Computed values

Cl on Te's site in BiSbTe3 [P2/m] (an ordered alloy, on the 1e site with 2 Sb + 4 Bi neighbours at a mean 3.23 Å) was studied in HSE06, where its nearest-neighbor Cl-Bi distance (charge state +1) equals 3.20 Å and its Cl off-site displacement, q = +1 equals 0.02 Å.